crystal & case & functional & remark & E(0/-2) − E$_V$, with E$_V$ of amorphous Al$_2$O$_3$ [eV] \\
\hline
O vacancy near the amorphous Al$_2$O$_3$/amorphous SiO$_2$ interface & within a-Al$_2$O$_3$, 4.4 Å beyond interface 1, first shell of 3 Al & TASK & one site in one model; the same calculation in HSE06 missed its lab check & 4.99 \\